Q: What does r2SCAN give for the Li4CaO(112) surface (P4/nmm)?
A: The surface energy is 0.6 J/m2.

Q: What does r2SCAN give for the Zr2Co5AlB2(111) surface (P4/mbm)?
A: The WF is 3.9 eV.

Q: What does PBEsol give for Ca4ScGa2AlO10 (P21/c)?
A: The shear modulus μ is 65 GPa and the Young's modulus E is 169 GPa.

Q: What does r²SCAN+rVV10 give for Nd3AsSe3 (I4132) (remark: 4f levels left out)?
A: The computed electronic band gap is 0.7 eV.

Task: estimate the r2SCAN result for LiCu3AlSbO6 (P312).
Answer: volume 11 Å³/atom

Q: What does r²SCAN+U give for InVO3 (Pnma) (remark: the magnetic order is undecided)?
A: The max. atomic moment is 1.53 μB, the magnetization is 0.00 T and the energy advantage of parallel spin alignment over the best alternative arrangement is -1 meV per magnetic atom.

Q: What does r2SCAN give for LiCr4N5 (R-3m)?
A: The volume is 9 Å³/atom.

Q: What does r2SCAN give for BaPtAl (P-6m2)?
A: The formation energy is -0.8 eV atom⁻¹.

Q: What does r2SCAN give for Sr2CeZrO6 (P21/c)?
A: The magnetic moment is 0.0 Bohr magnetons per atom.

Task: estimate the r2SCAN result for Hf2SnN4 (Fd-3m).
Answer: calculated density 9.52 g/cm^3, signed distance to the hull of all other phases (positive above) 28 meV per atom, atomization energy per atom 6.24 eV atom⁻¹ and electronic DOS g(E_F) 0.00 per eV per atom

Q: What does r²SCAN+rVV10 give for the rocksalt ScN(100) surface (Fm-3m)?
A: The χ (semilocal DFT) is 3.52 eV and the semilocal ionisation potential IP = E_vac − E_V is 3.82 eV.

Q: What does r2SCAN give for Li4Ba3Cu2Ge2SiS12 (C2)?
A: The calculated density is 3.49 g/cm^3 and the signed distance to the hull of all other phases (positive above) is 7 meV per atom.

Task: estimate the r2SCAN result for Ba5LaTh25P32 (P2/m).
Answer: specific surface energy of the easiest face in its most favourable termination 0.45 J/m2 and work function ϕ of the energetically favoured termination of the easiest-to-form crystal face 1.85 eV

Q: What does r2SCAN give for Hf2Ta4Rh5Ir2Sb7 (C2)?
A: The magnetic moment is 0.0 Bohr magnetons per atom.

Task: estimate the r2SCAN result for the Sc5Ge2N4(001) surface (P4mm).
Answer: surface energy 0.2 J/m2

Task: estimate the r²SCAN, with faces that a learned potential relaxed and DFT didn't result for VCoAs (Pnma).
Answer: energy of formation of a 5 nm nanocrystal based on surface slabs optimised with an ML potential instead of DFT -0.236 eV atom⁻¹

Q: What does r²SCAN+rVV10 give for the (101) surface of SnGeSe4 (I-4)?
A: The surface energy is 0.5 J/m2.

Q: What does r²SCAN+rVV10 give for CsIn2GaTh3Te3 (Immm)?
A: The magnetic moment is 0.0 Bohr magnetons per atom.

Q: What does PBEsol give for the Zr3Pt10Au2(0001) surface (P3m1)?
A: The surface energy is 1.1 J/m2.

Task: estimate the HSE06 result for Ba3GeO5 (I4/mcm).
Answer: computed electronic band gap 4.6 eV

Task: estimate the r2SCAN result for the (130) surface of Zr4N5H (I4) (remark: on (130), N next to Zr, H to N and Zr).
Answer: r2SCAN activation energy for dissociation of adsorbed NH3 0.40 eV and E_TS for NH3 dissociation in r2SCAN -0.53 eV

Task: estimate the r2SCAN result for Ba2Sr3O(O2)4 (C2).
Answer: magnetic moment 0.0 Bohr magnetons per atom

Q: What does r²SCAN+rVV10 give for the Pb2InTe2I(010) surface (Cmcm)?
A: The surface energy is 0.2 J/m2.

Task: estimate the r2SCAN result for Cu2As2TeSe (Pmn21).
Answer: calculated density 5.82 g/cm^3, signed distance to the hull of all other phases (positive above) 9 meV per atom, atomization energy per atom 3.16 eV atom⁻¹ and electronic DOS g(E_F) 0.14 per eV per atom